Within optB88-vdW on rev-vdW-DF2 geometries, an ordered monolayer of the phosphonic acid C12H27O3P (R-PO(OH)2 → RPO3H* + H*, R = dodecyl, H* on a surface anion) on bare β-Ga<sub>2</sub>O<sub>3</sub>(010) (areal density 4.37 nm⁻², 3-molecule supercell) (remark: not checked against measurements; the uncoated surface has a lower, rebuilt form; protons moved, so the layer isn't quite the equation's product) is found to have a reaction energy per molecule relative to the uncoated surface and gas-phase molecules (negative = favorable) of -4.67 eV.
Within optB88-vdW on rev-vdW-DF2 geometries, an ordered monolayer of the thiol C8H18S (R-SH → RS* + ½ H2, R = octyl) on bare Ni(111) (5.5 molecules per nm², 2 per cell) (remark: not checked against measurements) is found to have a reaction energy per molecule relative to the uncoated surface and gas-phase molecules (negative = favorable) of -2.50 eV.
Within r2SCAN+rVV10 on rev-vdW-DF2 geometries, an ordered monolayer of the alcohol C18H38O (R-OH → RO* + H*, R = octadecyl, H* on a surface anion) on bare rutile GeO2(110) (3.74 molecules per nm², 2 per cell) (remark: not checked against measurements; sensitive to the slab's thickness; protons moved, so the layer isn't quite the equation's product) is found to have a reaction energy per molecule relative to the uncoated surface and gas-phase molecules (negative = favorable) of -3.12 eV.
An ordered monolayer of the carboxylic acid C12H25NO2 (R-COOH → RCOO* + ½ H2, R = 11-aminoundecyl) on bare Ag(111) surface (areal density 3.97 nm⁻², 2-molecule supercell) was studied in BEEF-vdW on rev-vdW-DF2 geometries (remark: not checked against measurements), where its reaction energy per molecule relative to the uncoated surface and gas-phase molecules (negative = favorable) equals -0.67 eV and its work function Φ of the uncoated substrate equals 4.64 eV.
An ordered monolayer of the thiol C11H24OS (R-SH → RS* + H*, R = 11-hydroxyundecyl, H* on a surface anion) on bare rutile TiO2(110) (2.61 molecules per nm², 1 per cell) was studied in optB88-vdW on rev-vdW-DF2 geometries (remark: not checked against measurements; sensitive to the slab's thickness), where its reaction energy per molecule relative to the uncoated surface and gas-phase molecules (negative = favorable) equals -2.20 eV.
Within r2SCAN+rVV10 on rev-vdW-DF2 geometries, an ordered monolayer of the carboxylic acid C7H6O2 (R-COOH → RCOO* + ½ H2, R = phenyl) on bare Rh(111) surface (areal density 3.22 nm⁻², 1-molecule supercell) (remark: not checked against measurements) is found to have a reaction energy per molecule relative to the uncoated surface and gas-phase molecules (negative = favorable) of -1.30 eV and a work function Φ of the uncoated substrate of 5.25 eV.
Within rev-vdW-DF2, an ordered monolayer of the phosphonic acid C8H19O3P (R-PO(OH)2 → RPO3* + H2, R = octyl) on bare Ir(111) surface (areal density 3.93 nm⁻², 1-molecule supercell) (remark: not checked against measurements; a thicker slab probably binds a little more strongly) is found to have a reaction energy per molecule relative to the uncoated surface and gas-phase molecules (negative = favorable) of -1.45 eV and a ΔE<sub>rxn</sub> per unit area (vs uncoated surface + gas, negative if exothermic) of -5.7 eV/nm².
Within rev-vdW-DF2, an ordered monolayer of the carboxylic acid C12H25NO2 (R-COOH → RCOO* + H*, R = 11-aminoundecyl, H* on a surface anion) on bare monoclinic WO3(001) (1.84 molecules per nm², 1 per cell) (remark: not checked against measurements; protons moved, so the layer isn't quite the equation's product) is found to have a reaction energy per molecule relative to the uncoated surface and gas-phase molecules (negative = favorable) of -2.12 eV and a ΔE<sub>rxn</sub> per unit area (vs uncoated surface + gas, negative if exothermic) of -3.9 eV/nm².
Within r2SCAN+rVV10 on rev-vdW-DF2 geometries, an ordered monolayer of C6H6O (R-OH → RO* + H*, R = phenyl, H* on a surface anion) on bare (10-10)-oriented AlN surface (areal density 4.32 nm⁻², 2-molecule supercell) (remark: not checked against measurements) is found to have a reaction energy per molecule relative to the uncoated surface and gas-phase molecules (negative = favorable) of -3.76 eV.
Within BEEF-vdW on rev-vdW-DF2 geometries, an ordered monolayer of the alkyne C10H18 (R-C≡CH → RCC* + ½ H2, R = octyl) on bare Al(111) surface (areal density 4.84 nm⁻², 1-molecule supercell) (remark: not checked against measurements; a thicker slab binds a little more weakly) is found to have a reaction energy per molecule relative to the uncoated surface and gas-phase molecules (negative = favorable) of -0.76 eV.
Within BEEF-vdW on rev-vdW-DF2 geometries, an ordered monolayer of the phosphonic acid C12H24F3O3P (R-PO(OH)2 → RPO3H* + H*, R = 12,12,12-trifluorododecyl, H* on a surface anion) on bare wurtzite ZnO(10-10) (2.39 molecules per nm², 2 per cell) (remark: not checked against measurements; protons moved, so the layer isn't quite the equation's product) is found to have a reaction energy per molecule relative to the uncoated surface and gas-phase molecules (negative = favorable) of -3.78 eV.
An ordered monolayer of the sulfonic acid C8H18O3S (R-SO3H → RSO3* + ½ H2, R = octyl) on bare Ta(110) (4.35 molecules per nm², 1 per cell) was studied in rev-vdW-DF2 (remark: not checked against measurements), where its reaction energy per molecule relative to the uncoated surface and gas-phase molecules (negative = favorable) equals -3.07 eV, its ΔE<sub>rxn</sub> per unit area (vs uncoated surface + gas, negative if exothermic) equals -13.3 eV/nm² and its work function Φ of the uncoated substrate equals 4.98 eV.